crystal & system & functional & remark & result \\
\hline
gaseous V(NMe2)2 & name: bis(dimethylamido)vanadium & G0W0@ωB97X-D3(BJ)//ωB97X-D3(BJ) & not checked against measurements & binding energy of occupied level 1 (counted from the highest, with levels of like energy grouped) 6.7 eV; binding energy of occupied level 2 (counted from the highest, with levels of like energy grouped) 7.1 eV; binding energy of occupied level 3 (counted from the highest, with levels of like energy grouped) 7.1 eV; binding energy of occupied level 4 (counted from the highest, with levels of like energy grouped) 7.8 eV; binding energy of occupied level 5 (counted from the highest, with levels of like energy grouped) 7.9 eV; binding energy of occupied level 6 (counted from the highest, with levels of like energy grouped) 8.2 eV \\
gaseous WO2(NEtMe)2 & name: bis(ethylmethylamido)dioxotungsten & G0W0@ωB97X-D3(BJ)//ωB97X-D3(BJ) & not checked against measurements & binding energy of occupied level 1 (counted from the highest, with levels of like energy grouped) 8.5 eV; binding energy of occupied level 2 (counted from the highest, with levels of like energy grouped) 9.7 eV; binding energy of occupied level 3 (counted from the highest, with levels of like energy grouped) 10.4 eV; binding energy of occupied level 4 (counted from the highest, with levels of like energy grouped) 10.8 eV; binding energy of occupied level 5 (counted from the highest, with levels of like energy grouped) 11.9 eV; binding energy of occupied level 6 (counted from the highest, with levels of like energy grouped) 12.2 eV \\
gaseous SiMeF3 & name: trifluoro(methyl)silane & G0W0@ωB97X-D3(BJ)//ωB97X-D3(BJ) & - & binding energy of occupied level 1 (counted from the highest, with levels of like energy grouped) 13.4 eV; binding energy of occupied level 2 (counted from the highest, with levels of like energy grouped) 15.2 eV; binding energy of occupied level 3 (counted from the highest, with levels of like energy grouped) 15.6 eV; binding energy of occupied level 4 (counted from the highest, with levels of like energy grouped) 16.2 eV; binding energy of occupied level 5 (counted from the highest, with levels of like energy grouped) 16.8 eV; binding energy of occupied level 6 (counted from the highest, with levels of like energy grouped) 17.4 eV \\
gaseous SiMe3(nPr) & name: trimethyl(propyl)silane & G0W0@ωB97X-D3(BJ)//ωB97X-D3(BJ) & - & binding energy of occupied level 1 (counted from the highest, with levels of like energy grouped) 10.2 eV; binding energy of occupied level 2 (counted from the highest, with levels of like energy grouped) 10.8 eV; binding energy of occupied level 3 (counted from the highest, with levels of like energy grouped) 12.0 eV; binding energy of occupied level 4 (counted from the highest, with levels of like energy grouped) 12.2 eV; binding energy of occupied level 5 (counted from the highest, with levels of like energy grouped) 13.2 eV; binding energy of occupied level 6 (counted from the highest, with levels of like energy grouped) 13.4 eV \\
gaseous TiHF & name: fluorohydridotitanium & G0W0@ωB97X-D3(BJ)//ωB97X-D3(BJ) & not checked against measurements & binding energy of occupied level 1 (counted from the highest, with levels of like energy grouped) 7.8 eV; binding energy of occupied level 2 (counted from the highest, with levels of like energy grouped) 8.9 eV; binding energy of occupied level 3 (counted from the highest, with levels of like energy grouped) 10.3 eV; binding energy of occupied level 4 (counted from the highest, with levels of like energy grouped) 10.4 eV; binding energy of occupied level 5 (counted from the highest, with levels of like energy grouped) 14.3 eV; binding energy of occupied level 6 (counted from the highest, with levels of like energy grouped) 14.8 eV \\
gaseous WOCl4(PMe3) & name: tetrachlorooxo(trimethylphosphine)tungsten & G0W0@ωB97X-D3(BJ)//ωB97X-D3(BJ) & not checked against measurements & binding energy of occupied level 1 (counted from the highest, with levels of like energy grouped) 9.9 eV; binding energy of occupied level 2 (counted from the highest, with levels of like energy grouped) 10.1 eV; binding energy of occupied level 3 (counted from the highest, with levels of like energy grouped) 10.6 eV; binding energy of occupied level 4 (counted from the highest, with levels of like energy grouped) 11.0 eV; binding energy of occupied level 5 (counted from the highest, with levels of like energy grouped) 11.1 eV; binding energy of occupied level 6 (counted from the highest, with levels of like energy grouped) 11.3 eV \\
gaseous HfCpMe & name: (cyclopentadienyl)(methyl)hafnium & G0W0@ωB97X-D3(BJ)//ωB97X-D3(BJ) & not checked against measurements; spin-contaminated & binding energy of occupied level 1 (counted from the highest, with levels of like energy grouped) 6.2 eV; binding energy of occupied level 2 (counted from the highest, with levels of like energy grouped) 9.3 eV; binding energy of occupied level 3 (counted from the highest, with levels of like energy grouped) 13.0 eV; binding energy of occupied level 4 (counted from the highest, with levels of like energy grouped) 13.4 eV; binding energy of occupied level 5 (counted from the highest, with levels of like energy grouped) 13.7 eV; binding energy of occupied level 6 (counted from the highest, with levels of like energy grouped) 14.0 eV \\
gaseous NEtMe & name: ethylmethylaminyl radical & G0W0@ωB97X-D3(BJ)//ωB97X-D3(BJ) & not checked against measurements & binding energy of occupied level 1 (counted from the highest, with levels of like energy grouped) 9.8 eV; binding energy of occupied level 2 (counted from the highest, with levels of like energy grouped) 10.5 eV; binding energy of occupied level 3 (counted from the highest, with levels of like energy grouped) 12.8 eV; binding energy of occupied level 4 (counted from the highest, with levels of like energy grouped) 12.9 eV; binding energy of occupied level 5 (counted from the highest, with levels of like energy grouped) 13.6 eV; binding energy of occupied level 6 (counted from the highest, with levels of like energy grouped) 14.6 eV \\
gaseous CoCp(NCMe) & name: (acetonitrile)(cyclopentadienyl)cobalt & G0W0@ωB97X-D3(BJ)//ωB97X-D3(BJ) & not checked against measurements; a ground state's spin is unsure & binding energy of occupied level 1 (counted from the highest, with levels of like energy grouped) 7.2 eV; binding energy of occupied level 2 (counted from the highest, with levels of like energy grouped) 7.6 eV; binding energy of occupied level 3 (counted from the highest, with levels of like energy grouped) 8.0 eV; binding energy of occupied level 4 (counted from the highest, with levels of like energy grouped) 8.1 eV; binding energy of occupied level 5 (counted from the highest, with levels of like energy grouped) 8.3 eV; binding energy of occupied level 6 (counted from the highest, with levels of like energy grouped) 8.8 eV \\
gaseous SeH(tBu) & name: (tert-butyl)hydridoselenium & G0W0@ωB97X-D3(BJ)//ωB97X-D3(BJ) & - & binding energy of occupied level 1 (counted from the highest, with levels of like energy grouped) 8.6 eV; binding energy of occupied level 2 (counted from the highest, with levels of like energy grouped) 10.7 eV; binding energy of occupied level 3 (counted from the highest, with levels of like energy grouped) 12.2 eV; binding energy of occupied level 4 (counted from the highest, with levels of like energy grouped) 12.7 eV; binding energy of occupied level 5 (counted from the highest, with levels of like energy grouped) 13.4 eV; binding energy of occupied level 6 (counted from the highest, with levels of like energy grouped) 14.1 eV \\
gaseous GaCl2I & name: dichloroiodogallium & G0W0@ωB97X-D3(BJ)//ωB97X-D3(BJ) & - & binding energy of occupied level 1 (counted from the highest, with levels of like energy grouped) 10.6 eV \\
gaseous TeCl(NiPr2) & name: chloro(diisopropylamido)tellurium & G0W0@ωB97X-D3(BJ)//ωB97X-D3(BJ) & - & binding energy of occupied level 1 (counted from the highest, with levels of like energy grouped) 8.0 eV \\
gaseous Al(OAc)3 & name: tris(acetato)aluminium & G0W0@ωB97X-D3(BJ)//ωB97X-D3(BJ) & - & binding energy of occupied level 1 (counted from the highest, with levels of like energy grouped) 11.5 eV \\
gaseous NiPr & name: isopropylnitrene & G0W0@ωB97X-D3(BJ)//ωB97X-D3(BJ) & not checked against measurements & binding energy of occupied level 1 (counted from the highest, with levels of like energy grouped) 10.7 eV; binding energy of occupied level 2 (counted from the highest, with levels of like energy grouped) 11.7 eV; binding energy of occupied level 3 (counted from the highest, with levels of like energy grouped) 12.8 eV; binding energy of occupied level 4 (counted from the highest, with levels of like energy grouped) 13.0 eV; binding energy of occupied level 5 (counted from the highest, with levels of like energy grouped) 13.4 eV; binding energy of occupied level 6 (counted from the highest, with levels of like energy grouped) 13.7 eV \\
gaseous P(SH) & name: (sulfanyl)phosphorus & G0W0@ωB97X-D3(BJ)//ωB97X-D3(BJ) & not checked against measurements; a ground state's spin is unsure & binding energy of occupied level 1 (counted from the highest, with levels of like energy grouped) 8.5 eV; binding energy of occupied level 2 (counted from the highest, with levels of like energy grouped) 9.6 eV; binding energy of occupied level 3 (counted from the highest, with levels of like energy grouped) 10.7 eV; binding energy of occupied level 4 (counted from the highest, with levels of like energy grouped) 11.4 eV; binding energy of occupied level 5 (counted from the highest, with levels of like energy grouped) 11.8 eV; binding energy of occupied level 6 (counted from the highest, with levels of like energy grouped) 12.2 eV \\
gaseous As(CF3) & name: (trifluoromethyl)arsenic & G0W0@ωB97X-D3(BJ)//ωB97X-D3(BJ) & not checked against measurements & binding energy of occupied level 1 (counted from the highest, with levels of like energy grouped) 10.2 eV; binding energy of occupied level 2 (counted from the highest, with levels of like energy grouped) 11.6 eV; binding energy of occupied level 3 (counted from the highest, with levels of like energy grouped) 12.2 eV; binding energy of occupied level 4 (counted from the highest, with levels of like energy grouped) 15.3 eV; binding energy of occupied level 5 (counted from the highest, with levels of like energy grouped) 15.9 eV; binding energy of occupied level 6 (counted from the highest, with levels of like energy grouped) 16.7 eV \\